Computed values

Task: estimate the r²SCAN+rVV10 result for BiAu<sub>2</sub>YPr<sub>4</sub> [I4/mcm, #140].
Answer: modulus of rigidity 27 GPa and elastic modulus (E) 70 GPa

Q: What does r2SCAN give for Zr15N16 [P-1]?
A: The modulus of rigidity is 155 GPa and the elastic modulus (E) is 385 GPa.

Task: estimate the r2SCAN result for RuPtGa3 [I4mm].
Answer: modulus of rigidity 58 GPa and elastic modulus (E) 156 GPa

Q: What does r2SCAN give for ScMnAl [Imma]?
A: The modulus of rigidity is 66 GPa and the elastic modulus (E) is 155 GPa.

Q: What does r²SCAN+rVV10 give for CsAlW2O8 [P-3m1]?
A: The modulus of rigidity is 30 GPa and the elastic modulus (E) is 73 GPa.

Q: What does r2SCAN give for RhSiSe [P2<sub>1</sub>/c, #14]?
A: The modulus of rigidity is 79 GPa and the elastic modulus (E) is 200 GPa.

Task: estimate the r2SCAN result for TlZnBO3 [P-1].
Answer: modulus of rigidity 14 GPa and elastic modulus (E) 33 GPa

Q: What does r²SCAN+rVV10 give for Ba<sub>4</sub>AsTe<sub>2</sub>Br [Cmmm, #65]?
A: The modulus of rigidity is 17 GPa and the elastic modulus (E) is 43 GPa.

Q: What does r2SCAN give for RhSr [I4<sub>1</sub>/amd, #141]?
A: The modulus of rigidity is 22 GPa and the elastic modulus (E) is 58 GPa.

Task: estimate the r2SCAN result for LiMg15Al2Te18 [P-1].
Answer: modulus of rigidity 12 GPa and elastic modulus (E) 33 GPa

Task: estimate the r²SCAN+rVV10 result for AlAgSiSe<sub>4</sub> [I-4, #82].
Answer: modulus of rigidity 17 GPa and elastic modulus (E) 44 GPa

Q: What does r²SCAN+rVV10 give for SrBaS<sub>2</sub> [R-3m, #166]?
A: The modulus of rigidity is 30 GPa and the elastic modulus (E) is 76 GPa.

Q: What does r2SCAN give for SrHf12S8 [P2/m]?
A: The modulus of rigidity is 66 GPa and the elastic modulus (E) is 164 GPa.

Q: What does r2SCAN give for Zr<sub>2</sub>Ba<sub>3</sub>O<sub>6</sub> [I4/mmm, #139]?
A: The modulus of rigidity is 61 GPa and the elastic modulus (E) is 152 GPa.

Q: What does r2SCAN give for Sn<sub>2</sub>Hf<sub>3</sub>O<sub>8</sub> [P2<sub>1</sub>/c, #14]?
A: The modulus of rigidity is 53 GPa and the elastic modulus (E) is 128 GPa.

Task: estimate the r2SCAN result for WZr<sub>2</sub>C<sub>3</sub> [C2/m, #12].
Answer: modulus of rigidity 179 GPa and elastic modulus (E) 442 GPa